DFT results

According to HSE03, the (11-20) facet of rhombohedral AlH6Pr [R-3m] (film thickness 12.6 Å) has a maximum atom-resolved spin moment of 1.890 Bohr magnetons.
According to HSE, a film with its surfaces parallel to the (100) planes of CaO3V (approximately 8 Å thick, with S on the outermost O sites) has a maximum atom-resolved spin moment of 1.338 Bohr magnetons.
At the r²SCAN level, orthorhombic Ag2CoF7Sc [Imma] (remark: not the ground state; doubtful: the run may have ended in a false, metastable or unconverged electronic or spin state) shows a maximum atom-resolved spin moment of 2.657 Bohr magnetons.
At the MVS level, tetragonal K3NiO2 [P4_12_12] shows a maximum atom-resolved spin moment of 0.894 Bohr magnetons.
According to TM, triclinic Pb13S16SbSn2 [P1] (remark: doubtful) has a maximum atom-resolved spin moment of 0.018 Bohr magnetons.
At the HSE level, rhombohedral CFe3Mg [R-3m] shows a maximum atom-resolved spin moment of 2.619 Bohr magnetons.
According to HSE, the (100) facet of tetragonal Cs4O4Rh [I4/m] (film thickness 17.2 Å) (remark: not the ground state) has a maximum atom-resolved spin moment of 1.546 Bohr magnetons.
According to r²SCAN, cubic nickel(II) oxide [Fm-3m] (remark: not the ground state) has a maximum atom-resolved spin moment of 1.699 Bohr magnetons. In experiments on it, the ordered moment is 1.8 μB (rock salt, for Ni, approximate).